Task: estimate the r2SCAN meta-GGA result for AgNiF3 [Pnma].
Answer: formation energy -1.85 eV per atom

Q: What does a search for hops corrected in HSE06 (with a learned potential, which alone relaxed some or all structures) give for GdGaTiO5 [Pbam] (ion: O, by: vacancy, directions: 1) (remark: here with no correction for the supercell's size)?
A: The migration barrier for O by vacancies along the easiest path, by HSE06 is 1.86 eV.

Q: What does r²SCAN+rVV10 give for half-Heusler NbRuSb [F-43m]?
A: The volume is 19.3 Å³ per atom.

Q: What does r²SCAN+rVV10 give for HgSe [P1] (spin polarisation off)?
A: The formation energy is -0.20 eV per atom.
In the lab, HgSe (sphalerite, F-43m) shows a formation enthalpy of -58.6 kJ/mol.

Task: estimate the r2SCAN meta-GGA result for LiAlGeSiN4 [I-4].
Answer: volume 10.2 Å³ per atom

Q: What does r2SCAN meta-GGA give for MoSi2-type Au2Al [I4/mmm]?
A: The bulk modulus is 150 GPa.

Task: estimate the the study of adsorption in HSE06 (starting from r²SCAN's structures) result for the (001) facet of BiCuS [P1].
Answer: adsorption energy of HCOO by HSE06 -0.67 eV

Task: estimate the r²SCAN+rVV10 result for Sr3Sn4Se [I4/mcm].
Answer: shear modulus 30 GPa and Young's modulus 73 GPa